Calculated properties

Crystal  Case  Functional  Remark  Effective Hubbard correlation energy U of the defect at charge +1 [eV]
polar-face SiO2/4H-SiC structure with one C atom near the interface replaced by O  0.5 Å deep in 4H-SiC from interface 1, SiO2 on the (0001) Si face, 4-fold Si-coordinated site  hybrid DFT (HSE06)  one site in one model; its depth differs with its charge; this method missed its lab check  0.47